First-principles data

In2Rh3La (P6/mmm) | r²SCAN | field gradient Vzz (In) -20.3 ×10²¹ V/m² | field gradient's asymmetry (In) 0.00 | quadrupole coupling size (In) 379 MHz | highest NQR line (In) 63.1 MHz